| formula | symmetry | system | theory | remark | result |
|---|---|---|---|---|---|
| SrAuZn₂Sn | I4mm | - | SevenNet-l3i5 (machine-learned potential) | without LO-TO splitting | highest Γ-point phonon frequency 129 cm-1 |
| Hg₄Se₃S | Amm2 | -1.5% uniaxial strain along [010] | DFT (r2SCAN) | - | volume 30.0 Å3/atom |
| cubic perovskite BaFeO₃ | - | - | DFT (r2SCAN) | doubtful | lowest zone-center optical phonon frequency (negative if imaginary) 50.96 cm-1 |
| ZnSiPAs | Cc | - | DFT (PBEsol) | - | effective mass of electrons 0.34 mₑ |